r²SCAN predicts that Cd5HgO6 (space group C2/m, no. 12) (at 300 K) has a lattice thermal conductivity within one 100 nm grain (a) of 3.0 W/(m K), a lattice thermal conductivity within one 100 nm grain (b) of 2.8 W/(m K) and a lattice thermal conductivity within one 100 nm grain (c) of 2.9 W/(m K). r2SCAN+SOC gives holes in Sn2B2O5 (space group P1) (remark: The holes are so heavy that they may hop rather than move in bands, which the calculation assumes) a highest power factor over relaxation time (300 K) of 8.3 ×10¹⁰ W/(m K² s), a highest power factor over relaxation time (600 K) of 6.8 ×10¹⁰ W/(m K² s) and a highest power factor over relaxation time (900 K) of 6.1 ×10¹⁰ W/(m K² s). r²SCAN predicts that PbGaO4B (space group Pnma, no. 62) (remark: without LO-TO splitting) has a highest zone-center phonon of 1314 cm⁻¹. r2SCAN+SOC gives electron transport in CdC2O4·3H2O (space group P-1, no. 2) (remark: The electrons are so heavy that they may hop rather than move in bands, which the calculation assumes) a highest power factor over relaxation time (300 K) of 7.5 ×10¹⁰ W/(m K² s), a highest power factor over relaxation time (600 K) of 8.0 ×10¹⁰ W/(m K² s) and a highest power factor over relaxation time (900 K) of 7.9 ×10¹⁰ W/(m K² s).